When Rh on the Si site in dihafnium silicide (Hf₂Si) [I4/mcm] (1 out of 8) is calculated with r²SCAN, the density of states within about 0.4 eV of the Fermi energy is 0.608 states/eV per atom.
We ran r2SCAN+SOC on a neutral vacant Cu site (9-fold site) in Hf₃Cu₄Si₂ [P6̄2m] (calculated in a cell of 27 atoms) and found that its density of states within about 0.4 eV of the Fermi energy is 0.348 states/eV per atom.
We ran GGA-PBEsol on La substituting for V in paramontroseite VO2 [Pnma] (1 in 8) and found that its density of states within about 0.4 eV of the Fermi energy is 0.347 states/eV per atom, its electron spin polarization in an energy window around EF is 67.84 %, its M_tot per cell is 6 μB and its highest spin magnetic moment among all atomic sites is 1.317 μB.
We ran HSE06 on Ba on the La site (13-fold site) in Mg₃La₄Y [P4/mmm] (1 out of 16) and found that its density of states within about 0.4 eV of the Fermi energy is 0.971 states/eV per atom.
When PtAu₈Ag₆ [R3̄] is calculated with HSE06, the density of states within about 0.4 eV of the Fermi energy is 0.220 states/eV per atom.
When a 2D sheet of ZrSnSe₄ is calculated with rSCAN, the density of states within about 0.4 eV of the Fermi energy is 0.197 states/eV per atom.
We ran HSE06 on a neutral Sn vacancy in Ca3AuSn3Ge2 [P31m] (27-atom cell) and found that its density of states within about 0.4 eV of the Fermi energy is 0.306 states/eV per atom.
We ran HISS on a neutral O interstitial defect in Nb₆SnS₈ [P3̄] (calculated in a cell of 30 atoms) and found that its density of states within about 0.4 eV of the Fermi energy is 0.105 states/eV per atom.
We ran r²SCAN on MoW3 [Fm-3m] and found that its density of states within about 0.4 eV of the Fermi energy is 0.457 states/eV per atom, its arithmetic mean of the Voigt and Reuss shear moduli is 152.2 GPa, its Young's modulus E in the Hill approximation is 392.1 GPa, its mixing enthalpy (reference states: Mo and W, both in space group Im3̄m) is -4.079 meV atom⁻¹, its ν (Hill average) is 0.288 and its longitudinal wave speed cL in a polycrystal is 5.490 km/s.
We ran GGA-PBEsol on Y substituting for Sc in C15 ScIr2 [Fd-3m] (1 in 8) and found that its density of states within about 0.4 eV of the Fermi energy is 0.789 states/eV per atom.
We ran r²SCAN on Br substituting for Se in Se [Pm-3m] (1 in 32) and found that its density of states within about 0.4 eV of the Fermi energy is 0.509 states/eV per atom.
We ran r2SCAN+rVV10 on a neutral Al-on-Co antisite defect in RuCoAl [F4̄3m] (calculated in a cell of 24 atoms) and found that its density of states within about 0.4 eV of the Fermi energy is 0.596 states/eV per atom, its electron spin polarization in an energy window around EF is -36.03 %, its M_tot per cell is 18.89 μB and its highest spin magnetic moment among all atomic sites is 2.052 μB.
We ran r²SCAN on Ge on the Al site (next to 6 Al and 6 V) in V₂Al₃ [P4/m] (1 out of 18) and found that its density of states within about 0.4 eV of the Fermi energy is 0.643 states/eV per atom.
We ran HISS on Nb on the Ti site (next to 8 Pt, 2 Ta and 2 Ti) in Ti₂TaPt₃ [Imma] (1 out of 12) and found that its density of states within about 0.4 eV of the Fermi energy is 0.518 states/eV per atom.
When Ge on the In site (11-fold site) in PdIn₂ [C2/m] (1 out of 24) is calculated with optB88-vdW, the density of states within about 0.4 eV of the Fermi energy is 0.382 states/eV per atom.
When Ge on the Al site in Ti₂VIr₂CoAl₂ [P4̄m2] (1 out of 8) is calculated with r²SCAN, the density of states within about 0.4 eV of the Fermi energy is 0.227 states/eV per atom, the electron spin polarization in an energy window around EF is 34.33 %, the M_tot per cell is 16.98 μB and the highest spin magnetic moment among all atomic sites is 2.270 μB.